First-principles data

At the optPBE-vdW level, rhombohedral Li<sub>2</sub>NbAsO<sub>6</sub> in R-3, rhombohedral shows an electron band mass of 0.74 mₑ.

At the WC level, trigonal NaIrS<sub>2</sub> in P-3m1, trigonal shows an electron band mass of 0.37 mₑ.